[r²SCAN+D3(BJ)] Br₄I₃Cl (#44): average distance from I to its 2 nearest neighbors = 2.703 Å